NaGaSiGeO6 [No. 5]; DFT (PBE) (remark: doubtful: it includes the strain energy of another functional's geometry); E_mix (ref. NaGaSi2O6 and NaGaGe2O6, both C2/c): 6.388 meV atom⁻¹